Computed values

| Formula | Symmetry | System | Theory | Result |
|---|---|---|---|---|
| polar orthorhombic ZrO2 | - | Bi incorporated on the Zr sublattice | DFT (r2SCAN) | Bi–O nearest-neighbour bond length for charge +1 2.07 Å; off-centre displacement of the Bi atom at charge +1 0.05 Å |
| cubic MgO | Fm-3m | Bi incorporated on the Mg sublattice | DFT (r2SCAN) | Bi–O nearest-neighbour bond length for charge +3 2.08 Å; off-centre displacement of the Bi atom at charge +3 0.01 Å; Bi–O nearest-neighbour bond length for charge 0 2.33 Å; off-centre displacement of the Bi atom at charge 0 0.01 Å |
| o-HfO2 | Pca2_1 | Bi incorporated on the Hf sublattice | hybrid DFT (HSE06) | Bi–O nearest-neighbour bond length for charge +1 2.04 Å; off-centre displacement of the Bi atom at charge +1 0.04 Å; Bi–O nearest-neighbour bond length for charge -1 2.16 Å; off-centre displacement of the Bi atom at charge -1 0.10 Å |
| rhombohedral ZnInGaO4 | R3m | Bi incorporated on the Zn sublattice | hybrid DFT (HSE06) | Bi–O nearest-neighbour bond length for charge +3 2.00 Å; off-centre displacement of the Bi atom at charge +3 0.08 Å; Bi–O nearest-neighbour bond length for charge +2 2.10 Å; off-centre displacement of the Bi atom at charge +2 0.01 Å; Bi–O nearest-neighbour bond length for charge +1 2.19 Å; off-centre displacement of the Bi atom at charge +1 0.03 Å |
| anatase TiO2 | I4_1/amd | Bi incorporated on the Ti sublattice | hybrid DFT (HSE06) | Bi–O nearest-neighbour bond length for charge +1 2.04 Å; off-centre displacement of the Bi atom at charge +1 0.00 Å; Bi–O nearest-neighbour bond length for charge -1 2.17 Å; off-centre displacement of the Bi atom at charge -1 0.00 Å |